| Compound | Space group | Functional | Remark | Formation energy [eV/atom] |
|---|---|---|---|---|
| InBiO2 | R-3m | r²SCAN | - | -1.35 |
| LuTaN2O | Pmc21 | r²SCAN | - | -2.13 |
| AgInSO$_5$ | C2/c | MACE-MPA-0 (machine-learned potential) | - | -1.33 |
| CaPd2Zn2 | I4/mmm | HSE06 | - | -0.63 |
| EuMn$_2$Bi$_2$ | P-3m1 | SOGGA | not the ground state | 0.10 |
| Sb$_2$S$_2$Te | C2/m | LDA | doubtful: it includes the strain energy of another functional's geometry | -0.18 |
| HfTiSe4 | P2/m | vdW-DF2 | - | -1.22 |
| Ni5PtB6 | Cm | PET-OMat-S (machine-learned potential) | - | -0.08 |
| WGeSi | Cmmm | r²SCAN | - | -0.06 |
| K$_2$CaPbO$_4$ | P2/m | optB88-vdW | - | -2.04 |
| W$_2$RuCu | Cmmm | r²SCAN | - | 0.22 |
| CoAlSi | F-43m | LDA | - | -0.51 |
| ScSbTi4O11 | Cm | r²SCAN+D3(BJ)-ATM | - | -3.05 |
| Zr$_2$VW | R-3m | optB86b-vdW | doubtful: it includes the strain energy of another functional's geometry | 0.18 |
| In$_2$Ni$_2$Te | P-6m2 | r²SCAN | - | 0.02 |
| CsCdClBr$_2$ | P2$_1$/m | MACE-MPA-0 (machine-learned potential) | - | -1.46 |
| ordered KNaSe$_{0.5}$Te$_{0.5}$ | P4mm | LAK | - | -1.21 |
| ordered BaGa$_2$Se$_{0.5}$S$_{1.5}$Te$_2$ | Pm | PET-MAD-S 1.6 (machine-learned potential) | - | -1.16 |
| Sc$_2$TiZnC | P4/mmm | LDA | doubtful: it includes the strain energy of another functional's geometry | -0.45 |
| CdInPSe | R3m | HSE06 | doubtful: it includes the strain energy of another functional's geometry | -0.52 |
| ZrPt$_5$Sb | P4/mmm | r²SCAN+SOC | - | -0.72 |
| Ca$_2$MgNSb | P4/mmm | PBEsol | - | -1.01 |
| ZrTi2NbN4 | R3m | SOGGA | doubtful: it includes the strain energy of another functional's geometry | -1.75 |
| HfSn$_3$S$_3$Se$_5$ | P3m1 | LDA | doubtful: it includes the strain energy of another functional's geometry | -0.68 |
| ZrHf$_2$Mo | P4/mmm | HSE06 | - | 0.08 |
| NbRuNiCu | Pmmm | TM | - | -0.16 |
| Ti$_3$TaNi$_2$ | Fmm2 | PBEsol | - | -0.29 |
| Al$_4$NP$_2$Sb | P3m1 | PBEsol | - | -0.34 |
| Li2In2S3Se | C2 | r²SCAN+SOC | - | -1.13 |
| Ta3W4Ti | Pmm2 | PET-OMAD-S (machine-learned potential) | - | 0.05 |
| Y$_3$IrPd$_2$Al$_3$ | P-62m | LDA | doubtful: it includes the strain energy of another functional's geometry | -0.91 |
| MgSnAsP | I2$_1$2$_1$2$_1$ | LDA | - | -0.28 |